Computed values

| Compound | Symmetry | System | Theory | Temperature coefficient of the phonon-limited resistivity at room temperature (r2SCAN, with any spin-orbit correction) [% per K] |
|---|---|---|---|---|
| CaHg2 | P6/mmm | - | Ziman's formula (on r2SCAN's electron-phonon coupling, with PBEsol's spin-orbit correction) | 0.339 |
| tetragonal Zr2SiSb3 | P-4m2, #115 | - | Ziman's formula (on r2SCAN's electron-phonon coupling, with PBEsol's spin-orbit correction) | 0.364 |
| orthorhombic ScSn2 | Cmcm, #63 | - | Ziman's formula (on r2SCAN's electron-phonon coupling, with PBEsol's spin-orbit correction) | 0.353 |
| orthorhombic TaNbMo | Fmm2, #42 | - | Ziman's formula (on r2SCAN's electron-phonon coupling, with PBEsol's spin-orbit correction) | 0.366 |
| rhombohedral GeSbTe3 | R3m, #160 | - | Ziman's formula (on r2SCAN's electron-phonon coupling, with PBEsol's spin-orbit correction) | 0.341 |
| monoclinic Sc5Te8 | C2/m, #12 | - | Ziman's formula (on r2SCAN's electron-phonon coupling, with PBEsol's spin-orbit correction) | 0.360 |
| orthorhombic La3HgO | Imma, #74 | - | Ziman's formula (on r2SCAN's electron-phonon coupling, with PBEsol's spin-orbit correction) | 0.351 |
| hexagonal AlHf3N2 | P63/mmc, #194 | - | Ziman's formula (on r2SCAN's electron-phonon coupling, with PBEsol's spin-orbit correction) | 0.406 |
| Hf3ZrN4 | R-3m | spin-orbit: if heavy | Ziman's formula (on r2SCAN's electron-phonon coupling, with PBEsol's spin-orbit correction) | 0.406 |
| monoclinic Sc5GeTe5 | C2/m, #12 | - | Ziman's formula (on r2SCAN's electron-phonon coupling, with PBEsol's spin-orbit correction) | 0.366 |
| cubic Pd7Tl | Fm-3m, #225 | - | Ziman's formula (on r2SCAN's electron-phonon coupling, with PBEsol's spin-orbit correction) | 0.350 |
| PbZr2O2 | I4/mmm | - | Ziman's formula (on r2SCAN's electron-phonon coupling, with PBEsol's spin-orbit correction) | 0.362 |
| orthorhombic Hf2ZrIrN | Cmcm, #63 | - | Ziman's formula (on r2SCAN's electron-phonon coupling, with PBEsol's spin-orbit correction) | 0.368 |
| Pd3Bi2S2 | I213 | - | Ziman's formula (on r2SCAN's electron-phonon coupling, with PBEsol's spin-orbit correction) | 0.345 |
| Ta2Mo | P4/nmm | - | Ziman's formula (on r2SCAN's electron-phonon coupling, with PBEsol's spin-orbit correction) | 0.358 |
| orthorhombic Ti2SnSi3 | Pmmn, #59 | - | Ziman's formula (on r2SCAN's electron-phonon coupling, with PBEsol's spin-orbit correction) | 0.404 |
| rhombohedral Ta8Ir | R-3, #148 | spin-orbit: if heavy | Ziman's formula (on r2SCAN's electron-phonon coupling, with PBEsol's spin-orbit correction) | 0.355 |
| cubic BiIn4Te3 | Pm-3m, #221 | spin-orbit: if heavy | Ziman's formula (on r2SCAN's electron-phonon coupling, with PBEsol's spin-orbit correction) | 0.341 |
| tetragonal SrLa4Te5 | I4/mmm, #139 | - | Ziman's formula (on r2SCAN's electron-phonon coupling, with PBEsol's spin-orbit correction) | 0.342 |
| orthorhombic YHf3N4 | Cmmm, #65 | spin-orbit: if heavy | Ziman's formula (on r2SCAN's electron-phonon coupling, with PBEsol's spin-orbit correction) | 0.421 |
| orthorhombic Th2Ge3Sb | Amm2, #38 | spin-orbit: if heavy | Ziman's formula (on r2SCAN's electron-phonon coupling, with PBEsol's spin-orbit correction) | 0.352 |
| Ti2ReHg | P4/mmm | - | Ziman's formula (on r2SCAN's electron-phonon coupling, with PBEsol's spin-orbit correction) | 0.368 |
| cubic Cu2HfIn | Fm-3m, #225 | - | Ziman's formula (on r2SCAN's electron-phonon coupling, with PBEsol's spin-orbit correction) | 0.347 |
| cubic Ta5Re3 | Im-3m, #229 | spin-orbit: if heavy | Ziman's formula (on r2SCAN's electron-phonon coupling, with PBEsol's spin-orbit correction) | 0.365 |
| NaAc3Se4 | Pm-3m | - | Ziman's formula (on r2SCAN's electron-phonon coupling, with PBEsol's spin-orbit correction) | 0.346 |
| hexagonal Re2N | P63/mmc, #194 | - | Ziman's formula (on r2SCAN's electron-phonon coupling, with PBEsol's spin-orbit correction) | 0.399 |
| hexagonal ScHf | P-6m2, #187 | - | Ziman's formula (on r2SCAN's electron-phonon coupling, with PBEsol's spin-orbit correction) | 0.355 |
| HfZr3C4 | Pm-3m | - | Ziman's formula (on r2SCAN's electron-phonon coupling, with PBEsol's spin-orbit correction) | 0.507 |
| orthorhombic HfTa2C3 | Immm, #71 | - | Ziman's formula (on r2SCAN's electron-phonon coupling, with PBEsol's spin-orbit correction) | 0.414 |
| Hf2NbSi2 | P4/mbm | - | Ziman's formula (on r2SCAN's electron-phonon coupling, with PBEsol's spin-orbit correction) | 0.381 |
| hexagonal Ti10In3Sb3 | P-62m, #189 | - | Ziman's formula (on r2SCAN's electron-phonon coupling, with PBEsol's spin-orbit correction) | 0.358 |
| rhombohedral Na2Pt3Ge | R-3m, #166 | - | Ziman's formula (on r2SCAN's electron-phonon coupling, with PBEsol's spin-orbit correction) | 0.348 |